First-principles data

DFT (r2SCAN) predicts that amorphous W50Si20N30 with one W atom replaced by Rh (mean over sites) (remark: not checked against measurements; a learned potential made the glass) has a substitution energy (against bulk Rh and bulk W) of 0.15 eV.

RPBE on rescaled rev-vdW-DF2 geometries predicts that a substitutional Ge impurity at a lattice site 2.5 Å beneath the (110) surface of Cu (remark: the same calculation in rev-vdW-DF2 missed its lab check on pure metals) has a substitution energy (Ge taken from solid Ge, Cu returned to solid Cu) of 0.10 eV and a segregation energy (from the like site 3.7 Å deep, negative if this site is favored) of 0.03 eV.

RPBE on rescaled rev-vdW-DF2 geometries predicts that the NiAl(110) slab with one Mg atom substituted at the Al site 4.2 Å below its Al/Ni-terminated surface (remark: the same calculation in rev-vdW-DF2 missed its lab check on pure metals) has a substitution energy (Mg taken from solid Mg, Al returned to solid Al) of 0.88 eV.

BEEF-vdW on rescaled rev-vdW-DF2 geometries predicts that Ni substituting for one Ir atom at a depth of 0.3 Å in Al/Ir-terminated IrAl(110) (remark: the same calculation in rev-vdW-DF2 missed its lab check on pure metals) has a substitution energy (Ni taken from ferromagnetic solid Ni, Ir returned to solid Ir) of 0.47 eV and a segregation energy (from the like site 4.4 Å deep, negative if this site is favored) of -0.28 eV.

rev-vdW-DF2 predicts that Cl substituting for one Ti atom at a depth of 5.1 Å in Si/Ti-terminated Ti5Si3(0001) (Cl relaxes off the site) (remark: this method missed its lab check on pure metals; not fully relaxed) has a substitution energy (Cl taken from gaseous HCl minus ½ H2, Ti returned to solid Ti) of 1.76 eV.

RPBE on r2SCAN geometries predicts that amorphous Ni60Nb40 with one Nb atom replaced by Ru (mean over sites) (remark: not checked against measurements; a learned potential made the glass; only 2 sites gave a value) has a substitution energy (against bulk Ru and bulk Nb) of 0.14 eV.

rev-vdW-DF2 predicts that W in place of one Si atom in the top plane of the Si-terminated C49-TiSi2(021) surface (axes a < c < b) (remark: this method missed its lab check on pure metals; the real surface would probably be partly covered by its own adatoms; metastable, as the impurity lies lower away from the site) has a substitution energy (W taken from solid W, Si returned to solid Si) of 2.69 eV and a segregation energy (from the like site 5.4 Å deep, negative if this site is favored) of 0.75 eV.

r2SCAN+rVV10 on rescaled rev-vdW-DF2 geometries gives a substitutional O impurity at a lattice site 4.6 Å beneath the (111) surface of Pt (O relaxes off the site) (remark: the same calculation in rev-vdW-DF2 missed its lab check on pure metals) a substitution energy (O taken from gaseous H2O minus H2, Pt returned to solid Pt) of 3.35 eV.

RPBE on rescaled rev-vdW-DF2 geometries gives Sb in place of one Al atom 4.7 Å below the Al-terminated θ-CuAl2(001) surface (remark: the same calculation in rev-vdW-DF2 missed its lab check on pure metals) a substitution energy (Sb taken from gaseous SbH3 minus 3/2 H2, Al returned to solid Al) of -0.07 eV.

r2SCAN+rVV10 on rescaled rev-vdW-DF2 geometries gives Br substituting for one Si atom at a depth of 3.0 Å in Co/Si-terminated CoSi(100) (remark: the same calculation in rev-vdW-DF2 missed its lab check on pure metals; the slab may have a lower magnetic state; the clean slab may be magnetic) a substitution energy (Br taken from gaseous HBr minus ½ H2, Si returned to solid Si) of 5.44 eV.

RPBE on rescaled rev-vdW-DF2 geometries predicts that Zn in place of one Ta atom 4.0 Å below the Al-terminated Al3Ta(110) surface (remark: the same calculation in rev-vdW-DF2 missed its lab check on pure metals) has a substitution energy (Zn taken from solid Zn, Ta returned to solid Ta) of 1.76 eV.

r2SCAN+rVV10 on rescaled rev-vdW-DF2 geometries gives Si in place of one Mo atom 4.6 Å below the Mo/Si-terminated tetragonal MoSi2(110) surface (remark: the same calculation in rev-vdW-DF2 missed its lab check on pure metals) a substitution energy (Si taken from solid Si, Mo returned to solid Mo) of 5.05 eV.

r2SCAN+rVV10 on rescaled rev-vdW-DF2 geometries predicts that ruthenium incorporated substitutionally at one lattice site 1.9 Å into ferromagnetic cobalt from its (0001) surface (remark: the same calculation in rev-vdW-DF2 missed its lab check on pure metals) has a substitution energy (Ru taken from solid Ru, Co returned to ferromagnetic solid Co) of 0.73 eV and a segregation energy (from the like site 4.0 Å deep, negative if this site is favored) of 0.08 eV.

RPBE on rescaled rev-vdW-DF2 geometries gives Al in place of one N atom 4.8 Å below the N-terminated ε-TaN(10-11) surface (remark: the same calculation in rev-vdW-DF2 missed its lab check on pure metals) a substitution energy (Al taken from solid Al, N returned to gaseous NH3 minus 3/2 H2) of 7.32 eV.

rev-vdW-DF2 gives P substituting for one Ru atom 3.9 Å beneath the stepped Ru(10-15) surface (remark: this method missed its lab check on pure metals) a substitution energy (P taken from gaseous PH3 minus 3/2 H2, Ru returned to solid Ru) of 0.20 eV.

RPBE on rescaled rev-vdW-DF2 geometries predicts that Al-terminated RuAl(100) with one Al atom in the surface plane replaced by As (remark: the same calculation in rev-vdW-DF2 missed its lab check on pure metals) has a substitution energy (As taken from gaseous AsH3 minus 3/2 H2, Al returned to solid Al) of -0.27 eV and a segregation energy (from the like site 5.8 Å deep, negative if this site is favored) of -0.58 eV.

BEEF-vdW on rescaled rev-vdW-DF2 geometries gives Ge in place of one Ni atom in the top plane of the ferromagnetic Ni(111) surface (remark: the same calculation in rev-vdW-DF2 missed its lab check on pure metals) a substitution energy (Ge taken from solid Ge, Ni returned to ferromagnetic solid Ni) of -1.47 eV and a segregation energy (from the like site 4.0 Å deep, negative if this site is favored) of -0.70 eV.

rev-vdW-DF2 predicts that Sb in place of one N atom 4.3 Å below the TiN(100) surface (remark: this method missed its lab check on pure metals; run without spin, though it may be magnetic) has a substitution energy (Sb taken from gaseous SbH3 minus 3/2 H2, N returned to gaseous NH3 minus 3/2 H2) of 9.07 eV.

r2SCAN+rVV10 on rescaled rev-vdW-DF2 geometries gives tungsten replacing one aluminum atom in the outermost layer of the (110) surface of CoAl terminated by aluminum and cobalt (remark: the same calculation in rev-vdW-DF2 missed its lab check on pure metals; the slab may have a lower magnetic state) a substitution energy (W taken from solid W, Al returned to solid Al) of 1.74 eV and a segregation energy (from the like site 4.1 Å deep, negative if this site is favored) of -0.12 eV.

BEEF-vdW on rescaled rev-vdW-DF2 geometries predicts that Sc_Si in CoSi2(111) (Si termination, depth 1.5 Å) (remark: the same calculation in rev-vdW-DF2 missed its lab check on pure metals; the thin clean slab is slightly more stable with its upper planes slid) has a substitution energy (Sc taken from solid Sc, Si returned to solid Si) of 0.30 eV and a segregation energy (from the like site 6.1 Å deep, negative if this site is favored) of -0.05 eV.

r2SCAN+rVV10 on rescaled rev-vdW-DF2 geometries predicts that phosphorus replacing one aluminum atom in the outermost layer of the (111) surface of Al3Sc terminated by aluminum and scandium (remark: the same calculation in rev-vdW-DF2 missed its lab check on pure metals) has a substitution energy (P taken from gaseous PH3 minus 3/2 H2, Al returned to solid Al) of -0.93 eV and a segregation energy (from the like site 4.9 Å deep, negative if this site is favored) of -0.80 eV.

BEEF-vdW on rescaled rev-vdW-DF2 geometries gives a single substitutional In impurity in the surface plane of Ir(111) (remark: the same calculation in rev-vdW-DF2 missed its lab check on pure metals) a substitution energy (In taken from gaseous InH3 minus 3/2 H2, Ir returned to solid Ir) of -3.23 eV and a segregation energy (from the like site 4.4 Å deep, negative if this site is favored) of -2.01 eV.

rev-vdW-DF2 predicts that Hf substituting for one Si atom at a depth of 4.9 Å in Ni/Si-terminated NiSi(111) (axes b < a < c) (remark: this method missed its lab check on pure metals) has a substitution energy (Hf taken from solid Hf, Si returned to solid Si) of 0.52 eV.

RPBE on rescaled rev-vdW-DF2 geometries predicts that Mo in place of one Sc atom in the top plane of the Sc-terminated ScSi(010) surface (axes c < a < b) (remark: the same calculation in rev-vdW-DF2 missed its lab check on pure metals) has a substitution energy (Mo taken from solid Mo, Sc returned to solid Sc) of 1.68 eV.